Computed values

CsHMoO9Sb2 (P21/c) / PET-OMat-S (machine-learned potential) / lowest q = 0 optical phonon frequency ν_opt (minus sign if imaginary): 10.42 cm-1
AlCo3Fe2 (P-3m1) / PBEsol+DMFT / largest screened d-shell local moment in the paramagnetic phase: 2.491 μ_B / largest instantaneous d-shell magnetic moment: 2.719 μ_B